{"compound": "bare TiN(100)", "system": "reaction Si(nBu)(OH)3 → C4H11O3Si* + H* (by O-H scission, with the H going to the surface's N; Si(nBu)(OH)3 = butyltrihydroxysilane), 1.16 nm² cell", "method": "RPBE//r2SCAN+rVV10", "remark": "not checked against measurements", "ΔE_rxn (separated reactants → adsorbed products) [eV]": -0.05}
{"compound": "the reaction HCl* → Cl* + H* on Rh(211)", "method": "harmonic transition-state theory on r2SCAN+rVV10//rev-vdW-DF2", "remark": "the same calculation in rev-vdW-DF2 missed its lab check on barriers; no saddle, as the path falls straight to the products; the slab's lower magnetic state isn't used; a reactant or product has no intact minimum", "log10 of the reverse rate constant in s⁻¹ at 300 °C, per site at unit coverages": -3.0}